Computed values

- a-InGaZnO4 (cooling rate 3 K/ps), Ga atom (bonded to 5 O at 1.84 to 2.29 Å), defect-free, quenched sample 4: r2SCAN meta-GGA (remark: such values missed their lab check; a learned potential made the glass) gallium-71 quadrupolar coupling C_Q 17.2 MHz, asymmetry η_Q of the quadrupole coupling tensor 0.75